Simulation summary

rock salt TiN in Fm-3m, #225 by SCAN -> E_f -1.99 eV per atom; vs lab value: formation enthalpy = -337.86 kJ/mol (298 K)
MoReS3Se in Pmm2 by PBE+D3(BJ) -> E_f -0.63 eV per atom
Al4Ga3As7 in R3m, #160, R3m-type order, 43% pairs of dissimilar atoms by PBE+D3(BJ) (remark: doubtful: it includes the strain energy of another functional's geometry) -> E_f -0.35 eV per atom
Ti2PbBaO6 in Pm, #6 by MACE-MPA-0 (machine-learned potential) -> E_f -2.85 eV per atom
GeBi2Se4 in R-3m, #166 by rev-vdW-DF2 -> E_f -0.09 eV per atom
Ni6SbSe2 in I4mm, #107 by GGA-PBE -> E_f -0.05 eV per atom
AlGa6P7 in R3m, #160 by GGA-PBE -> E_f -0.45 eV per atom
SnTiCaSrO6 in Pmmm, #47 by r²SCAN (remark: doubtful: it includes the strain energy of another functional's geometry) -> E_f -2.94 eV per atom